Simulation summary

Task: estimate the HSE06 result for tungsten at the hafnium position neighboring a vacant hafnium site (W_Hf–Va_Hf) in monoclinic HfO2 (charge -1, spin 1/2, about C1 symmetry, nucleus: W with 7 O at 1.75 to 2.30 Å, part of the defect, 3.67 Å from the atom with the most spin) (remark: transition-metal guests' couplings missed their lab check; this charge is never the stable one; the PAW potential made test molecules' isotropic parts too large; the isotropic part lacks core polarization; in a test radical the isotropic part was over 25% off the all-electron value).
Answer: principal ¹⁸³W hyperfine coupling constant (smallest in magnitude) -0.36 MHz, intermediate-magnitude principal value of A(¹⁸³W) -0.43 MHz and largest-magnitude principal value of the ¹⁸³W hyperfine tensor -0.64 MHz

Q: What does HSE06 give for N on O's site next to W on Hf's site in HfZrO4 in Pc (polar orthorhombic phase, Hf and Zr in alternate (001) planes, charge 0, spin 1/2, on the O site with 2 Hf and 1 Zr at a mean 2.11 Å, about C1 symmetry, nucleus: W with 1 N at 1.77 Å and 5 O at 1.99 to 2.30 Å, part of the defect and with the most spin) (remark: transition-metal guests' couplings missed their lab check; much of the isotropic part may be the PAW potential's error; the PAW potential made test molecules' isotropic parts too large; the orbital term is left out, and may be large; the isotropic part lacks core polarization; in a test radical the isotropic part was over 25% off the all-electron value)?
A: The principal ¹⁸³W hyperfine coupling constant (smallest in magnitude) is -151 MHz, the intermediate-magnitude principal value of A(¹⁸³W) is -154 MHz and the largest-magnitude principal value of the ¹⁸³W hyperfine tensor is -259 MHz.